Calculated properties

Crystal & Symmetry & Theory & Result \\
\hline
rhombohedral intermetallic ScPd₆In₈ & R-3 & r2SCAN meta-GGA & mean Bader basin volume V_Bader of Sc 11.3 Å^3; mean Bader basin volume V_Bader of Pd 20.7 Å^3; mean Bader basin volume V_Bader of In 20.6 Å^3 \\
rhombohedral ScAm₃O₆ (scandium americium oxide) & R-3 & r2SCAN meta-GGA & mean Bader basin volume V_Bader of Sc 8.5 Å^3; mean Bader basin volume V_Bader of Am 18.8 Å^3; mean Bader basin volume V_Bader of O 14.8 Å^3 \\
monoclinic intermetallic TiPd₂CuAu & P2₁/m & r2SCAN meta-GGA & mean Bader basin volume V_Bader of Ti 9.7 Å^3; mean Bader basin volume V_Bader of Pd 16.3 Å^3; mean Bader basin volume V_Bader of Cu 12.5 Å^3; mean Bader basin volume V_Bader of Au 19.3 Å^3 \\
cubic Fe₇CoN₂ (iron cobalt nitride) & Fm-3m & r2SCAN meta-GGA & mean Bader basin volume V_Bader of Fe 11.2 Å^3; mean Bader basin volume V_Bader of Co 13.5 Å^3; mean Bader basin volume V_Bader of N 8.2 Å^3 \\
orthorhombic intermetallic Ti₃VRh₂ & Cmmm & r2SCAN meta-GGA & mean Bader basin volume V_Bader of Ti 10.4 Å^3; mean Bader basin volume V_Bader of V 14.9 Å^3; mean Bader basin volume V_Bader of Rh 21.0 Å^3 \\
orthorhombic intermetallic Sr₃MgZn₃ & Cmcm & r2SCAN meta-GGA & mean Bader basin volume V_Bader of Sr 23.8 Å^3; mean Bader basin volume V_Bader of Mg 21.0 Å^3; mean Bader basin volume V_Bader of Zn 38.2 Å^3 \\
orthorhombic strontium hydride & - & r2SCAN meta-GGA & mean Bader basin volume V_Bader of Sr 19.0 Å^3; mean Bader basin volume V_Bader of H 12.7 Å^3 \\
Fr2PbTe2 & Ibam & r2SCAN+rVV10 & mean Bader basin volume V_Bader of Fr 49.1 Å^3; mean Bader basin volume V_Bader of Pb 30.6 Å^3; mean Bader basin volume V_Bader of Te 60.1 Å^3 \\
monoclinic Ag₆Au₂SSe₃ & C2 & r2SCAN meta-GGA & mean Bader basin volume V_Bader of Ag 18.4 Å^3; mean Bader basin volume V_Bader of Au 21.6 Å^3; mean Bader basin volume V_Bader of Se 24.2 Å^3; mean Bader basin volume V_Bader of S 21.4 Å^3 \\
triclinic C₁₅H₁₉AuClN₃O & P-1 & r2SCAN+rVV10 & mean Bader basin volume V_Bader of N 11.2 Å^3; mean Bader basin volume V_Bader of H 6.2 Å^3; mean Bader basin volume V_Bader of Au 29.7 Å^3; mean Bader basin volume V_Bader of C 9.0 Å^3; mean Bader basin volume V_Bader of O 15.7 Å^3; mean Bader basin volume V_Bader of Cl 32.5 Å^3 \\
LaMn10Si2 & C2 & r2SCAN meta-GGA & mean Bader basin volume V_Bader of La 20.5 Å^3; mean Bader basin volume V_Bader of Mn 13.9 Å^3; mean Bader basin volume V_Bader of Si 18.6 Å^3 \\
orthorhombic Cl₃F₁₀K₃Sn₅ & Cmcm & r2SCAN+rVV10 & mean Bader basin volume V_Bader of K 18.6 Å^3; mean Bader basin volume V_Bader of Sn 22.8 Å^3; mean Bader basin volume V_Bader of Cl 31.2 Å^3; mean Bader basin volume V_Bader of F 14.7 Å^3 \\
tetragonal CsK₂ZnH₅ (cesium potassium zinc hydride) & I4/mcm & r2SCAN meta-GGA & mean Bader basin volume V_Bader of Cs 37.0 Å^3; mean Bader basin volume V_Bader of K 22.9 Å^3; mean Bader basin volume V_Bader of Zn 17.5 Å^3; mean Bader basin volume V_Bader of H 14.5 Å^3 \\
cubic Fe₂AlSi (iron aluminum silicide) & Fm-3m & r2SCAN meta-GGA & mean Bader basin volume V_Bader of Fe 13.5 Å^3; mean Bader basin volume V_Bader of Al 4.0 Å^3; mean Bader basin volume V_Bader of Si 11.8 Å^3 \\
triclinic copper molybdate & P-1 & r2SCAN+U & mean Bader basin volume V_Bader of Cu 9.4 Å^3; mean Bader basin volume V_Bader of Mo 9.3 Å^3; mean Bader basin volume V_Bader of O 13.4 Å^3 \\
orthorhombic Ca₃AgAu₆Ge₄ (calcium silver gold germanide) & Imm2 & r2SCAN meta-GGA & mean Bader basin volume V_Bader of Ca 13.6 Å^3; mean Bader basin volume V_Bader of Ag 18.8 Å^3; mean Bader basin volume V_Bader of Au 24.0 Å^3; mean Bader basin volume V_Bader of Ge 19.2 Å^3 \\
Ca2Au7Ga2 & C2/m & r2SCAN meta-GGA & mean Bader basin volume V_Bader of Ca 13.9 Å^3; mean Bader basin volume V_Bader of Au 23.8 Å^3; mean Bader basin volume V_Bader of Ga 16.1 Å^3 \\
monoclinic Na₃Zn₂PdO₆ (sodium zinc palladium oxide) & C2/m & r2SCAN meta-GGA & mean Bader basin volume V_Bader of Na 7.6 Å^3; mean Bader basin volume V_Bader of Zn 8.8 Å^3; mean Bader basin volume V_Bader of Pd 10.8 Å^3; mean Bader basin volume V_Bader of O 12.9 Å^3 \\
trigonal Ta₁₀Ga₆N (tantalum gallium nitride) & P-31m & r2SCAN meta-GGA & mean Bader basin volume V_Bader of Ta 15.7 Å^3; mean Bader basin volume V_Bader of Ga 16.7 Å^3; mean Bader basin volume V_Bader of N 10.5 Å^3 \\
orthorhombic intermetallic Mn₃Pt₄Cu & Pmmm & r2SCAN meta-GGA & mean Bader basin volume V_Bader of Mn 10.0 Å^3; mean Bader basin volume V_Bader of Pt 18.6 Å^3; mean Bader basin volume V_Bader of Cu 10.8 Å^3 \\
Sc6CO5 & C2/m & r2SCAN meta-GGA & mean Bader basin volume V_Bader of Sc 9.4 Å^3; mean Bader basin volume V_Bader of C 15.7 Å^3; mean Bader basin volume V_Bader of O 12.6 Å^3 \\
YRh3C & Pm-3m & r2SCAN meta-GGA & mean Bader basin volume V_Bader of Y 13.2 Å^3; mean Bader basin volume V_Bader of Rh 16.9 Å^3; mean Bader basin volume V_Bader of C 7.7 Å^3 \\
tetragonal intermetallic YPd₁₅Bi₄ & P4/mmm & r2SCAN meta-GGA & mean Bader basin volume V_Bader of Y 13.2 Å^3; mean Bader basin volume V_Bader of Pd 17.1 Å^3; mean Bader basin volume V_Bader of Bi 18.9 Å^3 \\
Cu6ScO8 & Fm-3m & r2SCAN meta-GGA & mean Bader basin volume V_Bader of Cu 13.9 Å^3; mean Bader basin volume V_Bader of Sc 8.2 Å^3; mean Bader basin volume V_Bader of O 11.6 Å^3 \\